Calculated properties

PBE0 run on m-HfO₂, Zr replacing Hf neighboring the O self-interstitial (Zr_Hf–Oᵢ) finished: metastable transition level above valence band (+2/+1) = 1.29 eV, metastable transition level above valence band (+1/0) = 1.25 eV